Calculations on a Zn atom (bonded to 4 O; 2.22 Å from the defect) at an O vacancy (charge 0; the missing O was bonded to 2 In and 2 Zn; nearest metals In at 1.7 Å, Zn at 2.2 Å, In at 2.4 Å, Zn at 2.6 Å and Zn at 3.3 Å) in a-In-Zn-O (cation ratio In:Zn = 2:1) with r2SCAN meta-GGA (remark: such values missed their lab check; a learned potential made the glass) yield a quadrupole coupling C_Q of ⁶⁷Zn of 17.8 MHz and a field-gradient asymmetry η of 0.73.
With HSE06 on r²SCAN geometries, we obtain for a Zn atom (bonded to 4 O at 1.97 to 2.03 Å) in a-In-Zn-O (cation ratio In:Zn = 1:3) (defect-free, melt-quenched sample 1) (remark: such values missed their lab check; a learned potential made the glass; the sign means little, as η is near 1) a quadrupole coupling C_Q of ⁶⁷Zn of 15.3 MHz.